## rhombohedral Al2LiSbO6 [R3]
r2SCAN + SOC results
spin splitting ΔEVB: 6 meV
spin-orbit-induced spin splitting in the conduction band: 0.00 meV

## SnTe2 [Pbca]
r2SCAN+rVV10 results
imaginary part of the interband dielectric function at 0.5 eV: 7.0
imaginary part of the interband dielectric function at 0.75 eV: 11
imaginary part of the interband dielectric function at 1 eV: 15
imaginary part of the interband dielectric function at 1.25 eV: 12
imaginary part of the interband dielectric function at 1.5 eV: 13
imaginary part of the interband dielectric function at 2 eV: 13

## monoclinic GaZn3Ba2 [Cm]
DFT-r2SCAN results
width of the hyperbolic region: 0.00 eV
average interband ε₂ between 800 and 2500 nm: 31

## orthorhombic Pt2Fe [Cmcm]
DFT-r2SCAN results
maximum ρλ over the transport axes: 18.4 ×10⁻¹⁶ Ω m²
spin polarisation of the current: 45 %

## monoclinic Zn2Zr6Sc [C2/m]
DFT-r2SCAN results
width of the hyperbolic region: 0.00 eV
average interband ε₂ between 800 and 2500 nm: 43

## tetragonal Ga2Co2Ca [I4/mmm]
DFT-r2SCAN results
maximum ρλ over the transport axes: 223 ×10⁻¹⁶ Ω m²

## Rb3VO3S [R3c]
r2SCAN+rVV10 shifted to the HSE06 gap results
threshold energy for direct absorption of 1 per micrometer: 4.53 eV
computed energy difference ΔE (absorption onset minus band gap): 0.01 eV
threshold energy for direct absorption of 10 per micrometer: 4.66 eV
optical absorption coefficient for vertical transitions at a wavelength of 589 nm: 0.00 per μm
ideal solar conversion efficiency of a 0.5 micron thick PV cell without phonon-assisted absorption: 0.0 %

## cubic RhRuMnTi [F-43m]
DFT-r2SCAN results
⟨q_Bader⟩(Ti): 1.50 e
⟨q_Bader⟩(Mn): 0.69 e
⟨q_Bader⟩(Ru): -1.03 e
⟨q_Bader⟩(Rh): -1.15 e

## orthorhombic Cu2Hf3Ge3 [Cmcm]
DFT-r2SCAN results
unscreened intraband plasma energy: 3.30 eV
smallest eigenvalue of the unscreened plasma frequency tensor: 3.02 eV
lowest plasmon energy: 18.02 eV
solar absorptivity of the opaque material: 47 %
T_vis of a 10 nm film: 23 %
width of the hyperbolic region: 0.00 eV

## tetragonal MgSr2BaO [P4/mmm]
r2SCAN+rVV10 results
optical reflectivity R at 450 nm: 39 %
optical reflectivity R at 550 nm: 34 %
optical reflectivity R at 633 nm: 37 %
optical reflectivity R at 650 nm: 39 %

## monoclinic RhNa3F7 [Cm]
DFT-r2SCAN results
cell volume per atom: 13.4 Å^3/atom

## triclinic Bi2V3P6O24 [P1]
DFT-HSE06 results
computed E_gap: 1.97 eV